Computed values

## Ni$_{6}$MoSc in Pmm2
r²SCAN results
remark: metallic, and in good metals electrons carry most of the heat
bulk over shear modulus: 2.56
longitudinal sound speed: 5.98 km/s
transverse sound speed: 3.03 km/s
mean sound speed: 3.39 km/s
Debye temperature: 442 K
minimum lattice thermal conductivity: 1.3 W/(m K)